DFT results

Crystal & Symmetry & Case & Theory & Result \\
\hline
B32 LiCd & - & - & r²SCAN & volume per atom 18.6 Å³ per atom \\
B$_{2}$AsSb & P-4m2, no. 115 & -2.25% biaxial strain in the (001) plane, other dimensions held & PBE0 & computed VBM–CBM gap 1.91 eV \\
MgZnO$_{2}$ & R3m, no. 160 & +1.5% biaxial strain in the (0001) plane, other dimensions held & PET-MAD-S 1.6 (machine-learned potential) & elastic strain energy 5.360 meV atom⁻¹; average in-plane normal stress (+ tensile, − compressive) 4.641 GPa \\
C15 ZrMo$_{2}$ & - & at 2.5 GPa & WC+SOC & density of electronic states g(E) within roughly 0.2 eV on either side of the Fermi level 0.545 states/eV per atom \\